At the r2SCAN level, Ga2IrRu (P4/mmm, tetragonal) shows an unscreened plasma energy of the conduction electrons of 6.52 eV, a minimum Drude plasma frequency over polarization directions of 6.44 eV, a first (lowest) plasmon energy of 19.70 eV, a solar absorptance of an opaque sample of 44 %, a T_vis of a 10 nm film of 35 % and a hyperbolic bandwidth of 0.00 eV.

At the r2SCAN level, C2TiZr2 (C2/m, monoclinic) shows an unscreened plasma energy of the conduction electrons of 3.15 eV, a minimum Drude plasma frequency over polarization directions of 2.27 eV, a first (lowest) plasmon energy of 19.07 eV, a solar absorptance of an opaque sample of 52 %, a T_vis of a 10 nm film of 35 % and a hyperbolic bandwidth of 0.00 eV.

At the r2SCAN+rVV10 level, 1T'-Te2W (P2_1/m, monoclinic) shows a small-sphere absorption in water over the 400–700 nm range of 6.6 μm²/μm³ and a small-sphere absorption in water over the 700–1350 nm range of 3.3 μm²/μm³.

According to r2SCAN, antiperovskite Mn3NSn (Pm-3m, cubic) has a formation energy from the elements of -0.3 eV per atom.